3C-CSi [F-43m, cubic], Ni at the Si position, 3C polytype, charge +1, spin 1/2, about C3v symmetry, nucleus: C with 3 Si at 1.89 to 1.91 Å and 1 Ni at 1.93 Å, 1.93 Å from the atom with the most spin, mean of 3 alike | r2SCAN on HSE06 geometries (remark: in a test radical the isotropic part was over 25% off the all-electron value) | isotropic ¹³C hyperfine coupling constant: 6.38 MHz | ¹³C anisotropic hyperfine parameter b (A∥ = a + 2b): -3.80 MHz